Calculated properties

r2SCAN+rVV10 gives the band of the symmetric As-Cl stretch of Cl bonded to As (one mode per cell) at the reacting site after the step AsCl3(g) → AsCl2* + Cl* (at the two atoms of one dimer (bare Si and bare Si)) on otherwise chlorine-saturated 2×1 silicon (001) surface (computational cell 2.4 nm² in area) (remark: not checked against measurements; this method's intensities are noisy on Si and Ge, and weak ones by twofold or more; the product may have lower forms) an IR band intensity per simulation cell (electric field along the surface normal) of 12 km/mol.
r2SCAN+rVV10 predicts that the band of the rock of CH3 bonded to N (mixed with the antisymmetric deformation of CH3 bonded to N; the highest in wavenumber of 3 such; 2 modes per cell) at the reacting site before the step O-Hf(C5H5)(NMe2)2* → O-HfH(C5H5)(NMe2)* + MeN=CH2 (earlier: HfCp(NMe2)3 binds at O-H and loses NMe2 as HNMe2) on α-cristobalite SiO2(101) with 4.9 single silanols per nm² (1.6 nm² cell) (remark: not checked against measurements) has an IR band intensity per simulation cell (electric field along the surface normal) of 2.3 km/mol.
PBEsol gives the band of the bend of OH bonded to two Al (the highest in wavenumber of 3 such; 6 modes per cell) at the reacting site before the step O-H* + HfCl4 → O-HfCl3* + HCl on surface-hydroxylated α-Al₂O₃(0001) with bridge-bonded OH at an areal density of 15.3 nm⁻² (computational cell 1.4 nm² in area) (remark: not checked against measurements) an IR band intensity per simulation cell (electric field along the surface normal) of 51 km/mol.
PBEsol predicts that the band of the O-H stretch of hydrogen-bonded OH bonded to Si (9 modes per cell) on β-Si3N4(0001) with 6.0 OH and 6.0 NH per nm² (1.5 nm² cell) (remark: not checked against measurements; rough, from few k-points) has an in-plane infrared intensity Ix + Iy per cell of 7900 km/mol.
rev-vdW-DF2 predicts that the band of the antisymmetric Si-H stretch of SiH3 bonded to Ge (4 modes per cell) at the reacting site after the step Si2H6(g) → SiH3* + SiH3* (at the two atoms of one dimer (bare Ge and bare Ge)) on otherwise hydrogen-saturated 2×1 germanium (001) surface (computational cell 2.6 nm² in area) (remark: not checked against measurements; the product may have lower forms) has an IR band intensity per simulation cell (electric field along the surface normal) of 21 km/mol.
HSE06-D3(BJ) gives the band of the wag of NH2 bonded to Al (mixed with the torsion of NH2 bonded to Al; 5 modes per cell) at the reacting site before the step N-H* + HfCl4 → N-HfCl3* + HCl on AlN(10-10) surface with each top-layer Al capped by one NH₂ and each top-layer N by one H (computational cell 0.9 nm² in area) (remark: not checked against measurements; less sure, as it couples to atoms that were held) an IR band intensity per simulation cell (electric field along the surface normal) of 0.6 km/mol.
rev-vdW-DF2 predicts that the band of the up-and-down vibration of H bonded to three Co (mixed with the in-plane vibration of H bonded to three Co; 16 modes per cell) on Co(0001), with a full layer of H in fcc hollows (computational cell 0.8 nm² in area) (remark: not checked against measurements) has an IR band intensity per simulation cell (electric field along the surface normal) of 0.0 km/mol.